Calculated properties

At the HSE06+D3(BJ) level, neutral V_Se (site 3 of 5) in Ga8Te3Se5 (Cm, monoclinic) (32-atom host supercell) shows a calculated maximum gap around the Fermi energy of 0.990 eV and a calculated E_gap (HOMO-LUMO) of 0.990 eV.
At the r²SCAN+rVV10 level, Ta3Co6AsP5 (P31m) (middle pair) (remark: doubtful: it includes the strain energy of another functional's geometry) shows a binding energy Eb of the defect pair (negative for attraction) of -0.030 eV.
According to DFT-HSE06, Sb substituting for Hf in Hf2Ge (I4/mcm) (1 in 16) has an average DOS within approximately ±0.4 eV of the Fermi level of 0.300 states/eV per atom.
At the r²SCAN+SOC level, the Au5Ga2Ge2(1 1 0) surface (C2/m, monoclinic) (10.5 Å thick film) shows an average DOS within approximately ±0.2 eV of the Fermi level of 0.329 states/eV per atom.